{"compound": "orthorhombic Al4As3Sb", "space_group": "Amm2", "method": "PBE", "Voigt–Reuss–Hill shear modulus [GPa]": 36.22, "VRH Young's modulus [GPa]": 90.85}
{"compound": "hexagonal mercuric sulfide", "space_group": "P6_3mc", "system": "(10-10) surface plane, 3.6 Å thick", "method": "PBE", "remark": "doubtful: it includes the strain energy of another functional's geometry", "surface energy γ [J/m^2]": 0.13}
{"compound": "GeSiO4", "space_group": "P21/c", "system": "(001) surface, 7.0 Å film", "method": "HSE06@PBE", "calculated lowest direct bandgap [eV]": 4.830}
{"compound": "trigonal In3PAsSb", "space_group": "P3m1", "system": "(11-20) surface plane, 8.9 Å thick", "method": "PBE", "conduction band minimum below the vacuum level [eV]": 4.03}
{"compound": "2H-tungsten telluride", "system": "2D sheet, 1 monolayer", "method": "LDA", "cleavage energy Ecl [J/m^2]": 0.37}
{"compound": "A-gadolinia", "system": "(0001) surface plane, 17.3 Å thick", "method": "LDA", "conduction band minimum below the vacuum level [eV]": 3.28, "observed": "Gd2O3 (Ia-3): electron affinity = 2.5 eV"}
{"compound": "Ga3NAs2", "space_group": "I-4m2", "system": "(100) surface, 5.7 Å film", "method": "PBE", "WF [eV]": 4.59}
{"compound": "monoclinic AuLi3H4O4", "space_group": "Cm", "system": "2D sheet, 1 monolayer", "method": "rSCAN", "calculated lowest direct bandgap [eV]": 3.039}
{"compound": "Ge3Sb6Se2STe9", "system": "2D sheet", "method": "revTPSS", "remark": "doubtful", "ionization potential (IP) [eV]": 4.94}
{"compound": "rhombohedral GaYO3", "space_group": "R3c", "method": "PBE", "CBM effective mass [m_e]": 0.44}
{"compound": "cubic Cd4TeSe3", "space_group": "P-43m", "method": "PBE", "average volume per atom [A^3/atom]": 31.5}
{"compound": "β-diniobium nitride", "system": "V_Nb^{0} defect, supercell of 27 atoms", "method": "PBEsol", "DOS within ~0.4 eV of EF [states/eV per atom]": 0.424}